DFT results

Calculations on the reaction [C2H3O2]* + Ru(tmm)(CO)3 → [C2H3O2]Ru(tmm)(CO)2* + CO (Ru(tmm)(CO)3 = tricarbonyl(trimethylenemethane)ruthenium) at a full inhibitor layer of acetic acid (bound by AcOH + OH* → C2H3O2* + H2O; 3.8 per nm²) on Ru(0001) surface covered by disordered RuO<sub>2</sub> with 3.8 OH/nm² (Ru native-oxide model) (1.57 nm² slab cell, gas phase at 10 Pa) with transition-state theory on optB88-vdW//r2SCAN+rVV10 (remark: not checked against measurements; an unconfirmed saddle; its electronic state is in doubt; one patch of a glass that a learned potential made; with estimated vibrations) yield a log10 of the rate constant from the adsorbed state in s⁻¹ at 250 °C of -6.1.
Calculations on the reaction [C5H14NSi]* + RuCp2 → C5H5* + [C5H14NSi]Ru(C5H5)* (RuCp2 = bis(cyclopentadienyl)ruthenium) at a full inhibitor layer of (dimethylamino)trimethylsilane (bound by SiMe3(NMe2) → SiC5H14N* + ½ H2; 1.9 per nm²) on bare Ru(0001) slab (1.57 nm² slab cell, gas phase at 10 Pa) with transition-state theory on rev-vdW-DF2//r2SCAN+rVV10 (remark: not checked against measurements; from a constrained structure, not a true saddle; with estimated vibrations) yield a log10 of the rate constant from the adsorbed state in s⁻¹ at 250 °C of -18.8.
With transition-state theory on rev-vdW-DF2//r2SCAN+rVV10, we obtain for the reaction O-H* + HfCp(NMe2)3 → O-Hf(C5H5)(NMe2)2* + HNMe2 (HfCp(NMe2)3 = (cyclopentadienyl)tris(dimethylamido)hafnium) at a full inhibitor layer of hexanethiol (bound by HexSH + OH* → C6H13S* + H2O; 4.2 per nm²), less one molecule per cell, on non-crystalline HfO<sub>2</sub> with 6.7 surface OH groups per square nanometer (1.19 nm² slab cell, gas phase at 10 Pa) (remark: not checked against measurements; a surface atom is drawn up, over an unknown barrier; an unconfirmed saddle; one patch of a glass that a learned potential made; with estimated vibrations) a log10 of the rate constant from the adsorbed state in s⁻¹ at 250 °C of -9.8.
Calculations on the reaction [C5H9O2]* + Ru(EtCp)2 → EtCp* + [C5H9O2]Ru(EtCp)* (Ru(EtCp)2 = bis(ethylcyclopentadienyl)ruthenium) at a full inhibitor layer of pivalic acid (bound by tBuCOOH → C5H9O2* + ½ H2; 3.9 per nm²) on clean TiN(100) (1.78 nm² slab cell, gas phase at 10 Pa) with transition-state theory on optB88-vdW//r2SCAN+rVV10 (remark: not checked against measurements; from a constrained structure, not a true saddle; its electronic state is in doubt; the reference layer relaxed to a lower form; with estimated vibrations) yield a log10 of the rate constant from the adsorbed state in s⁻¹ at 250 °C of -84.4.
With transition-state theory on optB88-vdW//r2SCAN+rVV10, we obtain for the reaction MoOF5* + H2 → MoHF5(OH)* on amorphous Al2O3 with 7.2 OH per nm², carrying the product of MoF6 → MoF5* + F* (with one of the surface's O pulled off it and onto the Mo in the product's settled form, so that the unit has no bond to the surface) (1.11 nm² slab cell, gas phase at 10 Pa) (remark: not checked against measurements; one patch of a glass that a learned potential made; the precursor's own reaction is doubtful; the slab has a lower form; with estimated vibrations) a log10 of the rate constant from the adsorbed state in s⁻¹ at 250 °C of -11.6.
With transition-state theory on rev-vdW-DF2//r2SCAN+rVV10, we obtain for the reaction HfCpCl3 → Hf(C5H5)Cl2* + Cl* (HfCpCl3 = trichloro(cyclopentadienyl)hafnium) on non-crystalline TiO<sub>2</sub> with 4.1 surface OH groups per square nanometer (1.46 nm² slab cell, gas phase at 10 Pa) (remark: this method missed its lab check on sticking probabilities; one patch of a glass that a learned potential made; the saddle may be that of another motion) a log10 of the rate constant from the adsorbed state in s⁻¹ at 250 °C of 9.2.
With transition-state theory on HSE06-D3(BJ)//r2SCAN+rVV10, we obtain for the reaction toluidine → C7H8N* + H* (by N-H scission, opening one of the surface's Si-O bonds; toluidine = p-toluidine) on non-crystalline SiO<sub>2</sub> with 4.1 surface OH groups per square nanometer (1.45 nm² slab cell, gas phase at 10 Pa) (remark: r2SCAN+rVV10 missed its lab check on sticking probabilities; one patch of a glass that a learned potential made; the slab has a lower form; with estimated vibrations) a log10 of the rate constant from the adsorbed state in s⁻¹ at 250 °C of -1.9.
Calculations on the reaction HfCp(NMe2)3 → Hf(C5H5)(NMe2)2* + NMe2* (HfCp(NMe2)3 = (cyclopentadienyl)tris(dimethylamido)hafnium) at a full inhibitor layer of butylamine (bound by BuNH2 → C4H10N* + ½ H2; 6.1 per nm²), less one molecule per cell, on bare Cu(111) slab (1.48 nm² slab cell, gas phase at 10 Pa) with transition-state theory on rev-vdW-DF2//r2SCAN+rVV10 (remark: not checked against measurements; a surface atom is drawn up, over an unknown barrier; from a constrained structure, not a true saddle; its electronic state is in doubt; with estimated vibrations) yield a log10 of the rate constant from the adsorbed state in s⁻¹ at 250 °C of -33.0.